At the r2SCAN+rVV10 on r2SCAN geometries level, an added Cu atom in a-ZrO₂ (net charge +1, mean of the cells) (remark: not checked against measurements; a learned potential made the glass) shows an energy barrier to migrate 10 Å from the most stable site of 2.16 eV.
According to DD-PBE0 on r2SCAN geometries, an extra Ga atom in organosilicate glass (SiCOH) with one methyl group to each Si (charge +1, mean over cells) (remark: not checked against measurements; the glass is a bond-switching model) has an energy barrier to migrate 10 Å from the most stable site of 0.81 eV.
According to DD-PBE0 on r2SCAN geometries, an interstitial K atom in sp²-bonded a-BN (net charge +1, mean of the cells) (remark: not checked against measurements; the glass is a bond-switching model; the guest binds to a flaw of the glass in some cells; may be too low, as a lower state was found; a saddle is unconfirmed; a lower path may be missing) has an energy barrier to migrate 10 Å from the most stable site of 3.39 eV.
According to DD-PBE0 on r2SCAN geometries, an interstitial metal impurity, In, in hydrogenated amorphous Si with 10 at.% H (net charge +1, mean of the cells) (remark: not checked against measurements; a learned potential made the glass; an electronic state is unsure; a lower path may be missing; a saddle is unconfirmed; may be too low, as a lower state was found) has an energy barrier to migrate 10 Å from the most stable site of 2.48 eV.
At the r2SCAN+rVV10 on r2SCAN geometries level, one excess Cu atom in amorphous Si-rich silicon nitride (SiN) hydrogenated to 13 at.% H (net charge 0, mean of the cells) (remark: not checked against measurements; the glass is a bond-switching model; the guest binds to a flaw of the glass in some cells) shows an energy barrier to migrate 10 Å from the most stable site of 1.39 eV.
According to PBEsol on r2SCAN geometries, an extra Mg atom in phosphosilicate glass with one P to eight Si (net charge 0, mean of the cells) (remark: not checked against measurements; the glass is a bond-switching model; a lower path may be missing) has an energy barrier to migrate 10 Å from the most stable site of 2.59 eV.
According to r2SCAN+rVV10 on r2SCAN geometries, an added Cd atom in a-InGaZnO₄ (net charge +2, mean of the cells) (remark: not checked against measurements; a learned potential made the glass; a lower path may be missing) has an energy barrier to migrate 10 Å from the most stable site of 2.89 eV.
According to HSE06 on r2SCAN geometries, K_i in a-SiN:H ([H] = 20 at.%) (net charge 0, mean of the cells) (remark: not checked against measurements; the glass is a bond-switching model; charge or spin leaves the guest in some cells; a lower path may be missing; the guest binds to a flaw of the glass in some cells) has an energy barrier to migrate 10 Å from the most stable site of 2.12 eV.
At the r2SCAN+rVV10 on r2SCAN geometries level, an extra cobalt atom in organosilicate glass (SiCOH) in which every Si bears one methyl group (net charge +1, mean of the cells) (remark: not checked against measurements; the glass is a bond-switching model; a saddle is unconfirmed) shows an energy barrier to migrate 10 Å from the most stable site of 0.92 eV.
At the DFT-r2SCAN level, an added Sr atom in a-Si₃N₄ (net charge 0, mean of the cells) (remark: not checked against measurements; a learned potential made the glass; the guest binds to a flaw of the glass in some cells; a lower path may be missing) shows an energy barrier to migrate 10 Å from the most stable site of 6.59 eV.
At the DD-PBE0 on r2SCAN geometries level, an extra K atom in phosphosilicate glass with one P to eight Si (net charge +1, mean of the cells) (remark: not checked against measurements; the glass is a bond-switching model) shows an energy barrier to migrate 10 Å from the most stable site of 1.11 eV.
At the r2SCAN+rVV10 on r2SCAN geometries level, an extra Ga atom in hydrogenated amorphous silicon carbide (SiC:H) with 42% H (charge 0, mean over cells) (remark: not checked against measurements; the glass is a bond-switching model; charge or spin leaves the guest in some cells) shows an energy barrier to migrate 10 Å from the most stable site of 2.08 eV.
According to DD-PBE0 on r2SCAN geometries, an added K atom in a-CaMgSi₂O₆ (net charge +1, mean of the cells) (remark: not checked against measurements; a learned potential made the glass) has an energy barrier to migrate 10 Å from the most stable site of 2.33 eV.
According to PBEsol on r2SCAN geometries, an added Y atom in a-Si₄O₅N₂ (net charge 0, mean of the cells) (remark: not checked against measurements; a learned potential made the glass; charge or spin leaves the guest in some cells; a lower path may be missing) has an energy barrier to migrate 10 Å from the most stable site of 3.15 eV.
At the HSE06 on r2SCAN geometries level, one Na atom incorporated in the a-SiC:H network with 42% H (net charge +1, mean of the cells) (remark: not checked against measurements; the glass is a bond-switching model) shows an energy barrier to migrate 10 Å from the most stable site of 0.73 eV.
According to r2SCAN+rVV10 on r2SCAN geometries, an added Ga atom in a-AlN (net charge +1, mean of the cells) (remark: not checked against measurements; a learned potential made the glass; charge or spin leaves the guest in some cells; a lower path may be missing) has an energy barrier to migrate 10 Å from the most stable site of 3.61 eV.
At the HSE06 on r2SCAN geometries level, an interstitial In atom in OSG (SiCOH) with two methyl groups per three Si atoms (net charge +1, mean of the cells) (remark: not checked against measurements; the glass is a bond-switching model) shows an energy barrier to migrate 10 Å from the most stable site of 0.78 eV.
According to PBEsol on r2SCAN geometries, an added Mg atom in a-GeO₂ (net charge +2, mean of the cells) (remark: not checked against measurements; a learned potential made the glass) has an energy barrier to migrate 10 Å from the most stable site of 1.28 eV.
According to r2SCAN+rVV10 on r2SCAN geometries, a single Cu interstitial in densified amorphous SiO₂ (net charge 0, mean of the cells) (remark: not checked against measurements; the glass is a bond-switching model) has an energy barrier to migrate 10 Å from the most stable site of 0.97 eV.
According to DFT-r2SCAN, an added Y atom in a-Al₂O₃ (net charge +3, mean of the cells) (remark: not checked against measurements; a learned potential made the glass; a lower path may be missing) has an energy barrier to migrate 10 Å from the most stable site of 4.97 eV.
According to DFT-r2SCAN, an added Mg atom in a-In₂O₃ (net charge +2, mean of the cells) (remark: not checked against measurements; a learned potential made the glass) has an energy barrier to migrate 10 Å from the most stable site of 2.04 eV.
According to DD-PBE0 on r2SCAN geometries, an extra Co atom in amorphous SiOCN with 11% H (charge 0, mean over cells) (remark: not checked against measurements; the glass is a bond-switching model; a lower path may be missing; an electronic state is unsure) has an energy barrier to migrate 10 Å from the most stable site of 2.50 eV.
According to HSE06 on r2SCAN geometries, an extra Ca atom in hydrogenated amorphous carbon (a-C:H) with 36% H (charge +1, mean over cells) (remark: not checked against measurements; the glass is a bond-switching model; charge or spin leaves the guest in some cells) has an energy barrier to migrate 10 Å from the most stable site of 1.82 eV.
At the HSE06 on r2SCAN geometries level, an added Ga atom in a-InGaZnO₄ (net charge +3, mean of the cells) (remark: not checked against measurements; a learned potential made the glass) shows an energy barrier to migrate 10 Å from the most stable site of 2.98 eV.